Task: estimate the DFT (r2SCAN) result for RaI3Br [P1].
Answer: average electron effective mass 1.36 m₀

Task: estimate the DFT (LDA) result for Sr4Ca4SiGe3 [I4mm] (remark: doubtful: the gap is so narrow that the bands may be inverted).
Answer: average electron effective mass 0.31 m₀

Task: estimate the DFT (PBEsol) result for PbCdHg2Se4 [I-42m].
Answer: average electron effective mass 0.23 m₀

Task: estimate the r²SCAN+rVV10 result for Cu2CrS4 [P-42m].
Answer: average electron effective mass 2.17 m₀

Task: estimate the r²SCAN+rVV10 result for CuBa2AsO [P21/m] (remark: doubtful).
Answer: average electron effective mass 0.41 m₀

Q: What does DFT (PBEsol) give for Al4GaInSb2As4 [Cm]?
A: The average electron effective mass is 0.05 m₀.

Q: What does rVV10 give for CaMgSbI [R-3m]?
A: The average electron effective mass is 0.37 m₀.

Q: What does r²SCAN+D3(BJ)-ATM give for Sn2HfS3Se3 [R3]?
A: The average electron effective mass is 0.50 m₀.